Calculated properties

Compound & Case & Method & Remark & IR band intensity per simulation cell (sum over both field directions parallel to the surface) [km/mol] \\
\hline
Q³ α-cristobalite SiO2(101) surface (4.9 SiOH nm⁻²) & band of the symmetric Si-C stretch of CH3 bonded to Si (mixed with the symmetric Si-O stretch of O bonded to two Si; one mode per cell) at the reacting site before the step O-SiMe3* + Si2Cl6 → O-Si(SiCl3)Cl2* + SiMe3Cl (earlier: SiMe3(NMe2) binds at O-H and loses NMe2 as HNMe2; SiCl3 = trichlorosilyl), 1.6 nm² surface cell & DFT (PBEsol) & not checked against measurements; less sure, as it couples to atoms that were held; rough, from few k-points & 8.2 \\